Calculated properties

[HSE06] Rb2AgNbS4 [Fddd], (100) surface, 5.8 Å film: electron affinity (EA) = 3.2 eV
[r2SCAN+rVV10] monoclinic Sc8As4S3 [C2/m]: electronic density of states near the Fermi level (within about 0.4 eV) = 0.402 states/eV per atom